Calculated properties

Compound	Symmetry	System	Functional	Remark	Energy of formation [eV]
MgZn₅O₆	R3, No. 146	v_O⁰ (site 1 of 4), 24-site supercell, all Δμ = 0 relative to the elemental phases	PBE+D3	doubtful: it includes the strain energy of another functional's geometry	4.25
fluorite-type cobalt disilicide	Fm3̄m, No. 225	Coᵢ⁰, in the silicon-rich limit, using a cell of 24 atoms	PBEsol	-	1.22
In₂AlSb₃	P3m1, No. 156	In_Al⁰, 24-site supercell, all Δμ = 0 relative to the elemental phases	PET-OMat-S (machine-learned potential)	-	-0.02
rutile CrO2	P42/mnm	neutral O vacancy, 24-atom cell, O-rich	PBEsol	-	3.40
Pt₅S₂Se₈	P1, No. 1	v_S⁰ (site 2 of 2), 30-site supercell, all Δμ = 0 relative to the elemental phases	rVV10	-	1.77
Mg₃Zn₃Se₅O	R3, No. 146	v_Se⁰ (site 2 of 3), 24-site supercell, all Δμ = 0 relative to the elemental phases	r2SCAN	doubtful: it includes the strain energy of another functional's geometry	3.57
HfZr₂TiO₈	I4̄, No. 82	v_Ti⁰, 48-site supercell, all Δμ = 0 relative to the elemental phases	r2SCAN	-	15.69
NaYS2	R-3m	neutral S interstitial, 28-atom cell, from the pure elements	LDA	doubtful: it includes the strain energy of another functional's geometry	0.91
ScAlO3	R-3	neutral Al vacancy, 40-atom cell, from the pure elements	PBEsol	doubtful: it includes the strain energy of another functional's geometry	12.37
Na₂ThF₆	P6̄2m, No. 189	v_Na⁰, 27-site supercell, all Δμ = 0 relative to the elemental phases	r2SCAN	-	7.21
ScAl₃O₆	Cm, No. 8	v_O⁰ (next to 3 Al and 1 Sc), 30-site supercell, all Δμ = 0 relative to the elemental phases	r2SCAN+D3(BJ)	doubtful: it includes the strain energy of another functional's geometry	7.18
Li₂S (lithium sulphide)	Immm, No. 71	Sᵢ⁰, +3.6% biaxial (110) strain, 24-atom supercell, Li-rich conditions	r2SCAN+rVV10	doubtful: it includes the strain energy of another functional's geometry	5.88